First-principles data

Within B3LYP-D4/C-PCM, the second transition state in the aqueous cleavage of the Si-Si bond of SiF3-Si(SiH3)2GeH3 (a cluster model of SiGe) by OH⁻ (3 further explicit waters, etchant at 1 mol/L, associative path; at this point: Si-O forms) is found to have a Si–Si(leaving group) distance of 2.389 angstrom, an unsigned wavenumber of the imaginary mode of 75 1/cm, a Si···O distance for the bond being formed of 2.351 angstrom and a ∠(incoming group···central atom–leaving group) of 81 °.

INT2 for cleavage of the Si-Si bond of the silicon model cluster Si(SiH3)(OH)2-SiH3 by OH⁻ in aqueous solution (no further explicit waters, etchant at 1 mol/L, associative path; at this point: with the bond broken and a new group on the center) was studied in B3LYP-D4/C-PCM, where its Si–Si(leaving group) distance equals 4.224 angstrom.